{"compound": "KSnFI₂", "space_group": "P2₁/m", "method": "optB88-vdW", "ΔEf [eV/atom]": -1.9}
{"compound": "La₄Te₃SeS₃", "space_group": "C2", "method": "DFT-PBEsol", "ΔEf [eV/atom]": -1.8}
{"compound": "RbAgZnO₂", "space_group": "I4mm", "method": "SevenNet-l3i5 (machine-learned potential)", "ΔEf [eV/atom]": -0.7}
{"compound": "sulvanite Cu3NbS4", "space_group": "P-43m", "method": "DFT-PBEsol", "ΔEf [eV/atom]": -0.6}
{"compound": "ordered Al₀.₅Ga₀.₅P₀.₂₅As₀.₇₅", "space_group": "Pmm2", "method": "r²SCAN+SOC", "ΔEf [eV/atom]": -0.6}
{"compound": "PbGe₄SeTe₄", "space_group": "I4/mmm", "method": "DFT-PBEsol", "ΔEf [eV/atom]": -0.2}
{"compound": "H₂MgO₂", "space_group": "Cm", "method": "DFT-r2SCAN", "ΔEf [eV/atom]": -1.9, "measured": "H2MgO2 (brucite, P-3m1): formation enthalpy -924.66 kJ/mol (298.15 K)"}
{"compound": "InSiTe₃", "space_group": "C2/m", "method": "r²SCAN+SOC", "remark": "doubtful: it includes the strain energy of another functional's geometry", "ΔEf [eV/atom]": -0.3}
{"compound": "K₂Ba₂BiSb", "space_group": "P4̄m2", "method": "PET-MAD-S 1.6 (machine-learned potential)", "ΔEf [eV/atom]": -1.0}
{"compound": "Mo₂B", "space_group": "P3̄1m", "method": "DFT (LDA)", "ΔEf [eV/atom]": -0.1, "measured": "Mo2B (I4/mcm): formation enthalpy -25.5 kcal/mol, or -0.369 eV/atom (298 K)"}
{"compound": "YSc₂InN₄", "space_group": "P4/mmm", "method": "PET-MAD-S 1.6 (machine-learned potential)", "ΔEf [eV/atom]": -1.5}
{"compound": "ZrPdNiSn", "space_group": "F4̄3m", "method": "DFT-HSE06", "ΔEf [eV/atom]": -0.7}
{"compound": "Sc₆Pd₃LiAg₂", "space_group": "Immm", "method": "SevenNet-0 (machine-learned potential)", "ΔEf [eV/atom]": -0.6}
{"compound": "ordered In₀.₅Ga₀.₅S₀.₇₅Se₀.₂₅", "space_group": "Cm", "method": "rVV10", "ΔEf [eV/atom]": -0.6}
{"compound": "BeZn₃Te₂S₂", "space_group": "C2", "method": "MACE-MPA-0 (machine-learned potential)", "ΔEf [eV/atom]": -0.6}
{"compound": "Pt₂CuAl", "space_group": "P4/mmm", "method": "WC", "remark": "doubtful: it includes the strain energy of another functional's geometry", "ΔEf [eV/atom]": -0.7}